{"formula": "ZnCd3S2Te2", "sg": "Pmm2", "case": "neutral V_Cd (next to 4 Te), 32-atom cell", "xc": "HSE06 hybrid DFT", "remark": "doubtful: the moment doesn't fit the electron count, so bands are partly filled on this k-mesh", "theoretical maximum gap around the Fermi energy [eV]": 0.944, "theoretical energy separation between the highest filled and lowest empty states [eV]": 0.000, "cell spin magnetic moment [μ_B]": 1.5, "largest local spin magnetic moment μ_spin [μ_B]": 0.249}
{"formula": "Ir3Co4", "sg": "P-1", "xc": "DFT (PBEsol)", "bulk modulus K [GPa]": 296}
{"formula": "Cu3SiTe4", "sg": "I-42m", "case": "neutral Si vacancy, 32-atom cell, from the pure elements", "xc": "r2SCAN meta-GGA", "ΔEf [eV]": 1.85}
{"formula": "FeRb2H4", "sg": "I4/mmm", "xc": "MACE-MPA-0 (machine-learned potential)", "isotropic shear modulus μ (Hill approximation) [GPa]": 5.83, "E_Hill [GPa]": 15.59, "elastic stiffness coefficient c11 [GPa]": 21.80, "elastic stiffness coefficient c12 [GPa]": 13.05, "elastic stiffness coefficient c13 [GPa]": 10.68, "elastic stiffness coefficient c33 [GPa]": 31.23}
{"formula": "YBaNO", "sg": "Pca21", "case": "(100) surface plane, 7.1 Å film", "xc": "r2SCAN meta-GGA", "theoretical direct band gap [eV]": 1.357}
{"formula": "Ir2Hf2La", "sg": "I4/mmm", "case": "neutral La_i, 25-atom cell", "xc": "DFT-LDA", "electronic DOS in a window of about ±0.4 eV centered on the Fermi energy [states/eV per atom]": 0.698}
{"formula": "Ag2MgAsS4", "sg": "I-4", "case": "neutral V_As, 32-atom cell", "xc": "MS0", "electronic DOS in a window of about ±0.4 eV centered on the Fermi energy [states/eV per atom]": 0.285}
{"formula": "Fe2Co8Ni5Pd", "sg": "Cm", "xc": "EAM (force field)", "isotropic shear modulus μ (Hill approximation) [GPa]": 60.41, "E_Hill [GPa]": 161.7, "Γ-point frequency of the computational cell's topmost phonon branch [cm^-1]": 315.0, "mixing enthalpy with respect to Pm FeCo4Pd3 and Pm FeCo4Ni3 [meV per atom]": 8.125, "Poisson's ratio (Hill)": 0.339, "polycrystalline longitudinal elastic wave velocity vl [km s⁻¹]": 5.260}
{"formula": "Al2AsBi", "sg": "I-42d", "case": "(110) surface plane, 4.3 Å film", "xc": "r2SCAN meta-GGA", "surface energy per unit area [J/m2]": 0.50}
{"formula": "Al2InNiIr2Ti3", "sg": "Amm2", "xc": "DFT (PBEsol)", "lowest ω_opt(Γ) (< 0 if imaginary) [cm^-1]": 92.97}
{"formula": "PbCa2I6", "sg": "P-31m", "case": "nanosheet, 1 layer", "xc": "vdW-DF3-opt1", "theoretical bandgap [eV]": 3.48}
{"formula": "Pd3Ag", "sg": "Cmmm", "case": "neutral N interstitial, 32-atom cell", "xc": "r²SCAN+rVV10", "electronic DOS in a window of about ±0.4 eV centered on the Fermi energy [states/eV per atom]": 0.884}
{"formula": "CuAuYMg", "case": "slab model of the (110) surface, about 7 Å thick", "xc": "DFT (PBEsol)", "E_vac − EF [eV]": 3.37}
{"formula": "BiSnTi4N2", "sg": "P-6m2", "case": "Fe_Bi, 1 in 4", "xc": "r2SCAN meta-GGA", "remark": "doubtful", "cell spin magnetic moment [μ_B]": 1.922}
{"formula": "Al9Pd5Ag", "sg": "R3", "xc": "r2SCAN meta-GGA", "theoretical bandgap [eV]": 0.00}
{"formula": "Sn2Cu2Au3Ag", "sg": "Pm", "case": "neutral Au_Cu (next to 2 Ag, 3 Au, 2 Cu and 3 Sn), 32-atom cell", "xc": "HSEsol", "electronic DOS in a window of about ±0.4 eV centered on the Fermi energy [states/eV per atom]": 0.278}
{"formula": "ZrHf3C2N2", "sg": "R3m", "case": "(11-20) surface plane, 4.8 Å film", "xc": "vdW-DF-cx", "E_vac − EF [eV]": 3.14}
{"formula": "InZn2Sc3", "sg": "P4/mmm", "case": "(110) surface plane, 11.7 Å film", "xc": "r2SCAN meta-GGA", "E_vac − EF [eV]": 3.96}
{"formula": "RhMg2Sr", "sg": "R3m", "case": "(11-20) surface plane, 11.5 Å film", "xc": "r2SCAN meta-GGA", "surface energy per unit area [J/m2]": 0.79}
{"formula": "Co2RhRb2S4", "sg": "Fmmm", "case": "Ir_Co, 1 in 8", "xc": "GW (G₀W₀@r²SCAN)", "theoretical maximum gap around the Fermi energy [eV]": 0.865, "theoretical energy separation between the highest filled and lowest empty states [eV]": 0.865}
{"formula": "V2MoZr3Si3", "sg": "Amm2", "xc": "PET-OMat-S (machine-learned potential)", "ΔHf [eV/atom]": -0.67}
{"formula": "In2Si2O7 (indium pyrosilicate)", "sg": "Fd-3m", "case": "As_O (4-fold site), 1 in 28", "xc": "r²SCANh", "remark": "doubtful", "theoretical maximum gap around the Fermi energy [eV]": 1.258, "theoretical energy separation between the highest filled and lowest empty states [eV]": 1.258}
{"formula": "CoRhRu", "sg": "I4mm", "xc": "r²SCAN+rVV10", "electronic DOS in a window of about ±0.4 eV centered on the Fermi energy [states/eV per atom]": 1.144, "spin polarisation near the Fermi level [%]": -8.51, "largest local spin magnetic moment μ_spin [μ_B]": 1.948}
{"formula": "PdGeS3", "sg": "C2/m", "case": "Bi_Ge, 1 in 6", "xc": "rVV10", "cell spin magnetic moment [μ_B]": 1, "largest local spin magnetic moment μ_spin [μ_B]": 0.226}
{"formula": "CdHg4S5", "sg": "Cm", "case": "(010) surface, 8.3 Å film", "xc": "r2SCAN meta-GGA", "surface energy per unit area [J/m2]": 0.26}
{"formula": "RuCr3VMn3", "sg": "Pmmm", "xc": "DFT (PBEsol)", "remark": "doubtful", "bulk modulus K [GPa]": 191}
{"formula": "Al2GaN3", "sg": "Cc", "case": "(010) surface plane, 4.7 Å film", "xc": "HSE06 hybrid DFT", "average distance from each atom to its closest neighbor [Å]": 1.824, "slab thickness d between the centres of the outermost atoms [Å]": 3.090, "min. internuclear distance [Å]": 1.783}
{"formula": "Al2IrRu3Ti2", "sg": "P4/mmm", "case": "Co_Ru (next to 4 Al and 4 Ti), 1 in 12", "xc": "r2SCAN meta-GGA", "energy of substitution [eV]": 0.67}
{"formula": "Ga6PAs5", "sg": "Pm", "xc": "DFT-LDA", "theoretical maximum gap around the Fermi energy [eV]": 0.572, "theoretical energy separation between the highest filled and lowest empty states [eV]": 0.572}
{"formula": "Ti2FeKO6", "sg": "C2/c", "case": "F_O (site 3 of 3), 1 in 24", "xc": "r2SCAN meta-GGA", "remark": "not the ground state", "cell spin magnetic moment [μ_B]": 19, "largest local spin magnetic moment μ_spin [μ_B]": 3.783}
{"formula": "Sr2IrZn", "sg": "R3m", "xc": "DFT (PBEsol)", "bulk modulus K [GPa]": 27}
{"formula": "D022 niobium trialuminide", "case": "Be_Al (site 1 of 2), 16.7% Be", "xc": "DFT (PBEsol)", "electronic DOS in a window of about ±0.4 eV centered on the Fermi energy [states/eV per atom]": 0.321}